Simulation summary

HSE06 run on aluminium arsenide, vanadium replacing aluminum, spin magnetic moments of 2 and 3 μB in charge states 0 and -1, respectively (remark: such values missed their lab check) finished: Franck–Condon relaxation energy in charge state 0 after a vertical transition from charge state -1 = 0.21 eV, HR factor, q = 0, starting at the q = -1 geometry = 12, energy of the effective phonon mode at charge 0, 1D configuration coordinate for the 0/-1 transition = 17 meV, Franck–Condon relaxation energy in charge state -1 after a vertical transition from charge state 0 = 0.20 eV, HR factor, q = -1, starting at the q = 0 geometry = 11, energy of the effective phonon mode at charge -1, 1D configuration coordinate for the 0/-1 transition = 16 meV
HISS run on hafnium zirconate (Pc), complex formed by tantalum replacing hafnium and hydrogen in an interstitial position, net spin moment: 1 μB for charge -1, 0 μB for charge -2, metastable defect configuration for charge -1 (remark: a lower electronic state was found; such values missed their lab check) finished: Franck–Condon relaxation energy in charge state -1 after a vertical transition from charge state -2 = 1.31 eV, HR factor, q = -1, starting at the q = -2 geometry = 55, energy of the effective phonon mode at charge -1, 1D configuration coordinate for the -1/-2 transition = 20 meV, Franck–Condon relaxation energy in charge state -2 after a vertical transition from charge state -1 = 1.40 eV, HR factor, q = -2, starting at the q = -1 geometry = 47, energy of the effective phonon mode at charge -2, 1D configuration coordinate for the -1/-2 transition = 26 meV
DD-r²SCAN run on magnesium monoxide, carbon replacing oxygen, spin magnetic moments of 2 and 3 μB in charge states +2 and +1, respectively (remark: one charge is never the lowest (negative U); from an extrapolated curve; such values missed their lab check) finished: Franck–Condon relaxation energy in charge state +2 after a vertical transition from charge state +1 = 2.78 eV
HSE06 run on anatase titanium(IV) oxide, manganese replacing titanium, spin magnetic moments of 2 and 3 μB in charge states +1 and 0, respectively (remark: the same atoms are lower as another defect; the spin is unsure; may be a broken-symmetry spin state; from an extrapolated curve; such values missed their lab check) finished: Franck–Condon relaxation energy in charge state +1 after a vertical transition from charge state 0 = 1.18 eV, HR factor, q = +1, starting at the q = 0 geometry = 27
HSE06 run on monoclinic indium gallium zinc oxide (P2/m), complex formed by tin replacing gallium and an indium monovacancy, cation-ordered structure, In site coordinated by 6 O, average distance 2.19 Å, total magnetic moment 2 μB for q = +2 and 1 μB for q = +1 (remark: the same atoms are lower as another defect; from an extrapolated curve; such values missed their lab check) finished: Franck–Condon relaxation energy in charge state +2 after a vertical transition from charge state +1 = 1.03 eV, HR factor, q = +2, starting at the q = +1 geometry = 32
HISS run on 4H-carborundum (P6_3mc), complex formed by magnesium replacing silicon and a silicon monovacancy, hk configuration on Si sites, total magnetic moment 2 μ_B for q = -2 and 3 μ_B for q = -3 (remark: the same atoms are lower as another defect; the spin is unsure; may be a broken-symmetry spin state; the pair isn't bound at some charges; such values missed their lab check) finished: Franck–Condon relaxation energy in charge state -2 after a vertical transition from charge state -3 = 0.30 eV, HR factor, q = -2, starting at the q = -3 geometry = 4.5, energy of the effective phonon mode at charge -2, 1D configuration coordinate for the -2/-3 transition = 57 meV, Franck–Condon relaxation energy in charge state -3 after a vertical transition from charge state -2 = 0.28 eV, HR factor, q = -3, starting at the q = -2 geometry = 4.2, energy of the effective phonon mode at charge -3, 1D configuration coordinate for the -2/-3 transition = 54 meV
HISS run on rutile tin(IV) oxide, tin monovacancy, net spin moment: 0 μB for charge 0, 1 μB for charge -1, metastable defect configuration for charge 0 (remark: the same atoms are lower as another defect; a lower electronic state was found; such values missed their lab check) finished: Franck–Condon relaxation energy in charge state 0 after a vertical transition from charge state -1 = 2.17 eV
HSE06 run on cubic carbon (Fd-3m), complex formed by substitutional aluminum and a monovacancy, spin magnetic moments of 0 and 1 μB in charge states +1 and 0, respectively (remark: such values missed their lab check) finished: Franck–Condon relaxation energy in charge state +1 after a vertical transition from charge state 0 = 0.14 eV, HR factor, q = +1, starting at the q = 0 geometry = 1.9, energy of the effective phonon mode at charge +1, 1D configuration coordinate for the +1/0 transition = 74 meV, Franck–Condon relaxation energy in charge state 0 after a vertical transition from charge state +1 = 0.14 eV, HR factor, q = 0, starting at the q = +1 geometry = 1.8, energy of the effective phonon mode at charge 0, 1D configuration coordinate for the +1/0 transition = 78 meV
r2SCAN run on α-quartz silicon(IV) oxide, complex formed by magnesium replacing silicon and lithium in an interstitial position, net spin moment: 1 μB for charge +2, 2 μB for charge +1, metastable defect configuration for charge +1 (remark: it has rearranged away from the named sites; the same atoms are lower as another defect; a lower electronic state was found; one charge would lose its carrier to a band; such values missed their lab check) finished: Franck–Condon relaxation energy in charge state +1 after a vertical transition from charge state +2 = 4.14 eV
r2SCAN run on zinc monoxide, lead replacing zinc, spin magnetic moments of 1 and 0 μB in charge states +1 and 0, respectively (remark: such values missed their lab check) finished: Franck–Condon relaxation energy in charge state +1 after a vertical transition from charge state 0 = 0.61 eV, HR factor, q = +1, starting at the q = 0 geometry = 15, energy of the effective phonon mode at charge +1, 1D configuration coordinate for the +1/0 transition = 34 meV, Franck–Condon relaxation energy in charge state 0 after a vertical transition from charge state +1 = 0.58 eV, HR factor, q = 0, starting at the q = +1 geometry = 15, energy of the effective phonon mode at charge 0, 1D configuration coordinate for the +1/0 transition = 31 meV
DD-r²SCAN run on β-trisilicon tetranitride, complex formed by phosphorus replacing silicon and a nitrogen monovacancy, N site type: 3 × Si at mean 1.74 Å, spin polarization 1 μB at q = -1 and 0 μB at q = -2 (remark: one charge is never the lowest (negative U); such values missed their lab check) finished: Franck–Condon relaxation energy in charge state -1 after a vertical transition from charge state -2 = 1.45 eV, HR factor, q = -1, starting at the q = -2 geometry = 24, energy of the effective phonon mode at charge -1, 1D configuration coordinate for the -1/-2 transition = 55 meV, Franck–Condon relaxation energy in charge state -2 after a vertical transition from charge state -1 = 1.45 eV, HR factor, q = -2, starting at the q = -1 geometry = 29, energy of the effective phonon mode at charge -2, 1D configuration coordinate for the -1/-2 transition = 46 meV
HSE06 run on cubic boron nitride (F-43m), silicon replacing boron, spin magnetic moments of 1 and 0 μB in charge states 0 and -1, respectively (remark: one charge is never the lowest (negative U); from an extrapolated curve; such values missed their lab check) finished: Franck–Condon relaxation energy in charge state -1 after a vertical transition from charge state 0 = 3.56 eV, HR factor, q = -1, starting at the q = 0 geometry = 37
HSE06 run on monoclinic HfO2 (P21/c), W on Hf's site next to interstitial H, net spin 2 μB at charge -1 and 1 μB at charge -2, in a metastable form at charge -2 (remark: from an extrapolated curve; such values missed their lab check) finished: Franck–Condon relaxation energy in charge state -2 after a vertical transition from charge state -1 = 1.03 eV, HR factor, q = -2, starting at the q = -1 geometry = 36
r2SCAN run on elemental silicon, platinum in an interstitial position, spin magnetic moments of 1 and 0 μB in charge states +1 and 0, respectively (remark: one charge would lose its carrier to a band; depends on the cell's size; such values missed their lab check) finished: Franck–Condon relaxation energy in charge state +1 after a vertical transition from charge state 0 = 0.02 eV, HR factor, q = +1, starting at the q = 0 geometry = 0.79, energy of the effective phonon mode at charge +1, 1D configuration coordinate for the +1/0 transition = 19 meV, Franck–Condon relaxation energy in charge state 0 after a vertical transition from charge state +1 = 0.03 eV, HR factor, q = 0, starting at the q = +1 geometry = 1.2, energy of the effective phonon mode at charge 0, 1D configuration coordinate for the +1/0 transition = 26 meV
HSE06 run on alpha-Al2O3 (R-3c), interstitial N, net spin 1 μB at charge +2 and 2 μB at charge +1 (remark: the same atoms are lower as another defect; such values missed their lab check) finished: Franck–Condon relaxation energy in charge state +2 after a vertical transition from charge state +1 = 2.41 eV
HISS run on bixbyite In2O3 (Ia-3), Ga on In's site next to a vacancy of In, on the In site with 6 O neighbours at a mean 2.19 Å and the In site with 6 O neighbours at a mean 2.19 Å, net spin 0 μB at charge -1 and 1 μB at charge -2, in a metastable form at charge -1 (remark: a lower electronic state was found; one charge is never the lowest (negative U); from an extrapolated curve; such values missed their lab check) finished: Franck–Condon relaxation energy in charge state -2 after a vertical transition from charge state -1 = 4.35 eV
HSE06 run on monoclinic gallium sesquioxide, complex formed by hydrogen in an interstitial position and a native oxygen interstitial, net spin moment: 1 μB for charge 0, 0 μB for charge -1, metastable defect configuration for charge 0 (remark: one charge is never the lowest (negative U); such values missed their lab check) finished: Franck–Condon relaxation energy in charge state 0 after a vertical transition from charge state -1 = 1.40 eV, HR factor, q = 0, starting at the q = -1 geometry = 52, energy of the effective phonon mode at charge 0, 1D configuration coordinate for the 0/-1 transition = 23 meV, Franck–Condon relaxation energy in charge state -1 after a vertical transition from charge state 0 = 2.41 eV, HR factor, q = -1, starting at the q = 0 geometry = 64, energy of the effective phonon mode at charge -1, 1D configuration coordinate for the 0/-1 transition = 35 meV
HSE06 run on wurtzite beryllium monoxide, oxygen monovacancy, spin magnetic moments of 1 and 0 μB in charge states -1 and -2, respectively (remark: one charge is never the lowest (negative U); such values missed their lab check) finished: Franck–Condon relaxation energy in charge state -1 after a vertical transition from charge state -2 = 1.87 eV, HR factor, q = -1, starting at the q = -2 geometry = 29, energy of the effective phonon mode at charge -1, 1D configuration coordinate for the -1/-2 transition = 56 meV, Franck–Condon relaxation energy in charge state -2 after a vertical transition from charge state -1 = 2.08 eV, HR factor, q = -2, starting at the q = -1 geometry = 33, energy of the effective phonon mode at charge -2, 1D configuration coordinate for the -1/-2 transition = 57 meV
DD-r²SCAN run on rutile GeO2 (P42/mnm), Y on Ge's site, net spin 1 μB at charge 0 and 0 μB at charge -1 (remark: from an extrapolated curve; such values missed their lab check) finished: Franck–Condon relaxation energy in charge state 0 after a vertical transition from charge state -1 = 1.34 eV, HR factor, q = 0, starting at the q = -1 geometry = 39
HSE06 run on tungstenite (tungsten(IV) sulfide) (P6_3/mmc), carbon replacing sulfur, spin magnetic moments of 1 and 0 μB in charge states -1 and -2, respectively (remark: an unsure charge correction; such values missed their lab check) finished: Franck–Condon relaxation energy in charge state -1 after a vertical transition from charge state -2 = 0.11 eV, HR factor, q = -1, starting at the q = -2 geometry = 5.3, energy of the effective phonon mode at charge -1, 1D configuration coordinate for the -1/-2 transition = 21 meV, Franck–Condon relaxation energy in charge state -2 after a vertical transition from charge state -1 = 0.13 eV, HR factor, q = -2, starting at the q = -1 geometry = 5.6, energy of the effective phonon mode at charge -2, 1D configuration coordinate for the -1/-2 transition = 23 meV
HSE06 run on gallium monophosphide, mercury replacing gallium, spin magnetic moments of 1 and 0 μB in charge states 0 and -1, respectively (remark: depends on the cell's size; such values missed their lab check) finished: Franck–Condon relaxation energy in charge state 0 after a vertical transition from charge state -1 = 0.06 eV, HR factor, q = 0, starting at the q = -1 geometry = 3.0, energy of the effective phonon mode at charge 0, 1D configuration coordinate for the 0/-1 transition = 14 meV, Franck–Condon relaxation energy in charge state -1 after a vertical transition from charge state 0 = 0.08 eV, HR factor, q = -1, starting at the q = 0 geometry = 3.5, energy of the effective phonon mode at charge -1, 1D configuration coordinate for the 0/-1 transition = 18 meV
HSE06 run on hexagonal La2O3 (P-3m1), Ni on La's site, net spin 3 μB at charge 0 and 2 μB at charge -1 (remark: such values missed their lab check) finished: Franck–Condon relaxation energy in charge state 0 after a vertical transition from charge state -1 = 1.30 eV, HR factor, q = 0, starting at the q = -1 geometry = 29, energy of the effective phonon mode at charge 0, 1D configuration coordinate for the 0/-1 transition = 41 meV, Franck–Condon relaxation energy in charge state -1 after a vertical transition from charge state 0 = 1.35 eV, HR factor, q = -1, starting at the q = 0 geometry = 33, energy of the effective phonon mode at charge -1, 1D configuration coordinate for the 0/-1 transition = 37 meV
HISS run on zinc-blende SiGe, gold replacing silicon, alloy with ordered site occupancy, spin-only moment 2 μ_B at charge state +1, 1 μ_B at charge state 0 (remark: the spin is unsure; such values missed their lab check) finished: Franck–Condon relaxation energy in charge state +1 after a vertical transition from charge state 0 = 0.16 eV, HR factor, q = +1, starting at the q = 0 geometry = 15, energy of the effective phonon mode at charge +1, 1D configuration coordinate for the +1/0 transition = 10 meV, Franck–Condon relaxation energy in charge state 0 after a vertical transition from charge state +1 = 0.05 eV, HR factor, q = 0, starting at the q = +1 geometry = 4.6, energy of the effective phonon mode at charge 0, 1D configuration coordinate for the +1/0 transition = 11 meV
HSE06 run on aluminium nitride, tantalum replacing aluminum, spin magnetic moments of 1 and 2 μB in charge states +1 and 0, respectively (remark: such values missed their lab check) finished: Franck–Condon relaxation energy in charge state +1 after a vertical transition from charge state 0 = 0.78 eV, HR factor, q = +1, starting at the q = 0 geometry = 18, energy of the effective phonon mode at charge +1, 1D configuration coordinate for the +1/0 transition = 35 meV, Franck–Condon relaxation energy in charge state 0 after a vertical transition from charge state +1 = 0.76 eV, HR factor, q = 0, starting at the q = +1 geometry = 18, energy of the effective phonon mode at charge 0, 1D configuration coordinate for the +1/0 transition = 34 meV
HSE06 run on gallium mononitride, complex formed by beryllium replacing gallium and a gallium monovacancy, spin magnetic moments of 2 and 1 μB in charge states +2 and +1, respectively (remark: the same atoms are lower as another defect; such values missed their lab check) finished: Franck–Condon relaxation energy in charge state +2 after a vertical transition from charge state +1 = 0.69 eV, HR factor, q = +2, starting at the q = +1 geometry = 17, energy of the effective phonon mode at charge +2, 1D configuration coordinate for the +2/+1 transition = 34 meV, Franck–Condon relaxation energy in charge state +1 after a vertical transition from charge state +2 = 0.70 eV, HR factor, q = +1, starting at the q = +2 geometry = 18, energy of the effective phonon mode at charge +1, 1D configuration coordinate for the +2/+1 transition = 35 meV
HISS run on zinc monoselenide, titanium replacing zinc, spin magnetic moments of 0 and 1 μB in charge states +2 and +1, respectively (remark: such values missed their lab check) finished: Franck–Condon relaxation energy in charge state +2 after a vertical transition from charge state +1 = 0.46 eV, HR factor, q = +2, starting at the q = +1 geometry = 19, energy of the effective phonon mode at charge +2, 1D configuration coordinate for the +2/+1 transition = 23 meV, Franck–Condon relaxation energy in charge state +1 after a vertical transition from charge state +2 = 0.49 eV, HR factor, q = +1, starting at the q = +2 geometry = 20, energy of the effective phonon mode at charge +1, 1D configuration coordinate for the +2/+1 transition = 23 meV
HSE06 run on cubic yttrium sesquioxide, fluorine replacing oxygen, net spin moment: 1 μB for charge 0, 0 μB for charge -1, metastable defect configuration for charge -1 (remark: a lower electronic state was found; such values missed their lab check) finished: Franck–Condon relaxation energy in charge state 0 after a vertical transition from charge state -1 = 0.91 eV, HR factor, q = 0, starting at the q = -1 geometry = 22, energy of the effective phonon mode at charge 0, 1D configuration coordinate for the 0/-1 transition = 34 meV, Franck–Condon relaxation energy in charge state -1 after a vertical transition from charge state 0 = 0.74 eV, HR factor, q = -1, starting at the q = 0 geometry = 18, energy of the effective phonon mode at charge -1, 1D configuration coordinate for the 0/-1 transition = 32 meV
HISS run on zinc telluride, zinc monovacancy, spin magnetic moments of 0 and 1 μB in charge states 0 and -1, respectively (remark: the spin is unsure; from an extrapolated curve; such values missed their lab check) finished: Franck–Condon relaxation energy in charge state 0 after a vertical transition from charge state -1 = 0.92 eV
HISS run on ceria (CeO2) (Fm-3m), Sc on Ce's site, net spin 3 μB at charge +2 and 2 μB at charge +1 (remark: the same atoms are lower as another defect; such values missed their lab check) finished: Franck–Condon relaxation energy in charge state +2 after a vertical transition from charge state +1 = 1.21 eV, HR factor, q = +2, starting at the q = +1 geometry = 43, energy of the effective phonon mode at charge +2, 1D configuration coordinate for the +2/+1 transition = 25 meV, Franck–Condon relaxation energy in charge state +1 after a vertical transition from charge state +2 = 1.26 eV, HR factor, q = +1, starting at the q = +2 geometry = 41, energy of the effective phonon mode at charge +1, 1D configuration coordinate for the +2/+1 transition = 28 meV
HISS run on zinc-blende GaAs (F-43m), interstitial W, net spin 3 μB at charge +3 and 2 μB at charge +2 (remark: such values missed their lab check) finished: Franck–Condon relaxation energy in charge state +3 after a vertical transition from charge state +2 = 0.18 eV, HR factor, q = +3, starting at the q = +2 geometry = 11, energy of the effective phonon mode at charge +3, 1D configuration coordinate for the +3/+2 transition = 15 meV, Franck–Condon relaxation energy in charge state +2 after a vertical transition from charge state +3 = 0.18 eV, HR factor, q = +2, starting at the q = +3 geometry = 9.8, energy of the effective phonon mode at charge +2, 1D configuration coordinate for the +3/+2 transition = 17 meV
r2SCAN run on monoclinic zirconium(IV) oxide, native zirconium interstitial, spin magnetic moments of 0 and 1 μB in charge states +4 and +3, respectively (remark: such values missed their lab check) finished: Franck–Condon relaxation energy in charge state +4 after a vertical transition from charge state +3 = 0.78 eV, HR factor, q = +4, starting at the q = +3 geometry = 15, energy of the effective phonon mode at charge +4, 1D configuration coordinate for the +4/+3 transition = 43 meV, Franck–Condon relaxation energy in charge state +3 after a vertical transition from charge state +4 = 0.78 eV, HR factor, q = +3, starting at the q = +4 geometry = 15, energy of the effective phonon mode at charge +3, 1D configuration coordinate for the +4/+3 transition = 43 meV
HISS run on germanium, complex formed by substitutional sulfur and substitutional tin, spin magnetic moments of 0 and 1 μB in charge states +2 and +1, respectively (remark: such values missed their lab check) finished: Franck–Condon relaxation energy in charge state +2 after a vertical transition from charge state +1 = 0.04 eV, HR factor, q = +2, starting at the q = +1 geometry = 2.7, energy of the effective phonon mode at charge +2, 1D configuration coordinate for the +2/+1 transition = 15 meV, Franck–Condon relaxation energy in charge state +1 after a vertical transition from charge state +2 = 0.04 eV, HR factor, q = +1, starting at the q = +2 geometry = 2.5, energy of the effective phonon mode at charge +1, 1D configuration coordinate for the +2/+1 transition = 15 meV